GGA-PBEsol predicts that the In4NiCa(110) surface in Cmcm, orthorhombic (4.2 Å thick) has a workfunction of 3.9 eV.
SevenNet-l3i5 (machine-learned potential) predicts that a neutral Rh-on-Cu antisite defect (Rh(Cu)) (4-fold site) in Cu3Rh3S8 in R-3m, rhombohedral (28-atom simulation cell, with respect to the elemental phases) has a formation energy E_f of -0.5 eV.
r²SCAN+rVV10 gives SnFeAg2Se4 in Pmn2_1, orthorhombic a maximum site-projected spin moment of 3.392 μ_B.
HSE06 hybrid DFT gives In substituting for Nb (In(Nb)) in cubic SnNb3 (substitution level 1/24) a substitution energy E_sub of 0.2 eV.
GGA-PBEsol predicts that Zn5Pd6Fe in C2/m, monoclinic has a density of states within about 0.4 eV of the Fermi energy of 0.427 states/eV per atom, a degree of spin polarisation around EF of -45.25 %, a G_Hill of 62.36 GPa, a VRH-averaged elastic modulus E of 166.8 GPa, a maximum site-projected spin moment of 3.135 μ_B and a VRH Poisson's ratio of 0.338.
r²SCAN+rVV10 gives Hf3Si2 in P4/mbm, tetragonal a density of states within about 0.4 eV of the Fermi energy of 0.617 states/eV per atom.
r2SCAN meta-GGA predicts that Au substituting for In (Au(In)) in InNb3 in Pm-3n, cubic (Au doping level: 12.5%) has a density of states within about 0.4 eV of the Fermi energy of 1.201 states/eV per atom.
r2SCAN meta-GGA gives Al substituting for B in CrB-type NbB in Cmcm (1 in 14) a length of lattice vector a of 3.330 Å, a cell length b of 8.818 Å, a c lattice constant of 3.210 Å, a ⟨d⟩ from the doped site to its 2 NNs of 2.105 Å and a volume change per atom of 3.163 %.
r2SCAN meta-GGA gives the Sc2SbTe(11-20) surface in P6_3/mmc, hexagonal (8.2 Å thick) an average nearest-neighbor distance of 2.831 Å, a distance between the top and bottom atomic planes of the slab of 6.763 Å and a minimum distance between any two atoms of 2.787 Å.
GGA-PBEsol predicts that Mg2HfPb in P4/mmm has a volume of 21 Å³/atom.
GGA-PBEsol predicts that AlRhIrMg in F-43m, cubic has a lowest zone-center optical phonon frequency (negative if imaginary) of 175.8 cm⁻¹.
DFT-LDA predicts that a neutral missing Bi atom (v(Bi)) (site 1 of 2) in Bi2Ca2RbCs in P4mm, tetragonal (supercell of 24 atoms) has a cell spin magnetic moment of 0.955 μ_B and a maximum site-projected spin moment of 0.104 μ_B.
GGA-PBEsol gives a neutral O interstitial defect (O(i)) in Bi2NiTi6 in P31m, trigonal (27-atom simulation cell, with respect to the elemental phases) a formation energy E_f of -4.1 eV.
GGA-PBEsol predicts that the Sn4PSe3(100) surface in I4/mmm, tetragonal (11.6 Å thick) has a density of states within about 0.2 eV of the Fermi energy of 0.372 states/eV per atom.
r²SCAN+D3(BJ)-ATM gives the (110) surface of CaSc4Pd5 in P4/mmm (4.7 Å film) a workfunction of 3.2 eV.
r2SCAN meta-GGA predicts that La2PtGa in P21/m has a computed electronic band gap of 0.0 eV.
SOGGA gives a film with its surfaces parallel to the (001) planes of BiZnTi (film thickness ca. 14 Å, Miller indices {001} referred to the underlying tetragonal lattice) a workfunction of 4.1 eV.
SCAN gives W3Si4 in I4/mmm a density of states within about 0.4 eV of the Fermi energy of 0.196 states/eV per atom.
GGA-PBEsol gives Nb substituting for Mo (Nb(Mo)) in InMoF6 in R-3, rhombohedral (substitution level 1/4) (remark: doubtful: two programs disagree under PBEsol) a substitution energy E_sub of -1.7 eV.
r2SCAN meta-GGA gives GaPdCaSr in Amm2, orthorhombic a density of states within about 0.2 eV of the Fermi energy of 0.560 states/eV per atom and an average vF of 4.949 10⁵ m/s.
r2SCAN meta-GGA predicts that RhFe4Cr in F-43m, cubic has a volume of 13 Å³/atom.
EAM (force field) predicts that the MoW(010) surface in Amm2, orthorhombic (6.7 Å thick) has a surface formation energy of 2.4 J m-2.
HSE06 hybrid DFT predicts that a neutral missing Ni atom (v(Ni)) (site 1 of 2) in Ni6PtGe in P-6m2, hexagonal (24-atom simulation cell, with respect to the elemental phases) (remark: doubtful: it includes the strain energy of another functional's geometry) has a formation energy E_f of 0.8 eV.
PET-OMat-S (machine-learned potential) predicts that TiZnBaSe4 in P4/nbm, tetragonal (remark: without LO-TO splitting) has a maximum zone-center phonon frequency (no LO-TO splitting) of 338 cm⁻¹.
mBJ gives MgCN2 in R-3m a hole conductivity effective mass (directional harmonic mean) of 1.308 m₀.
HSE06 hybrid DFT predicts that AlHg2KS4 in I222, orthorhombic has a me* of 0.30 m₀.
GGA-PBEsol gives AlIn2NAs2 in P3m1, trigonal a lowest zone-center optical phonon frequency (negative if imaginary) of 45.17 cm⁻¹.
GGA-PBEsol predicts that a neutral missing Sc atom (v(Sc)) (site 2 of 5) in AlSc5YN7 in Cm, monoclinic (supercell of 28 atoms) (remark: doubtful: the moment doesn't fit the electron count, so bands are partly filled on this k-mesh) has a cell spin magnetic moment of 1.495 μ_B and a maximum site-projected spin moment of 0.326 μ_B.
r2SCAN meta-GGA predicts that a neutral Zn-on-Ga antisite defect (Zn(Ga)) in GaZnAuTi in Pmmm, orthorhombic (32-atom simulation cell, with respect to the elemental phases) has a formation energy E_f of 0.5 eV.
GGA-PBEsol gives chalcopyrite FeCuS2 (remark: not the ground state; doubtful) a density of states within about 0.4 eV of the Fermi energy of 0.794 states/eV per atom.
HSE06 hybrid DFT gives the PdLaMg2(110) surface in Cmcm, orthorhombic (11.9 Å thick) a computed electronic band gap of 0.0 eV.
r2SCAN meta-GGA gives a neutral Mo-on-W antisite defect (Mo(W)) (site 2 of 4) in MoW4S7Se3 in Cm, monoclinic (supercell of 30 atoms) a computed largest spacing between adjacent energy levels near the Fermi level of 1.147 eV and a computed energy separation between the highest filled and lowest empty states of 1.147 eV.